Computed values

r2SCAN meta-GGA gives Sc5B6 (space group R-3m) a volume of 13 Å³/atom.
r2SCAN meta-GGA gives NaAlI₄ (space group I4̄, No. 82) an electronic permittivity of 3.10.
r2SCAN meta-GGA gives monoclinic Y₂O₃ a theoretical least direct gap of 4.78 eV. Measurements on Y2O3 (Ia-3) find a band gap of 5.6 eV (approximate).
HSE06 hybrid DFT predicts that Li₂TiS₃ (space group C2/c, No. 15) has a theoretical band gap of 1.1 eV.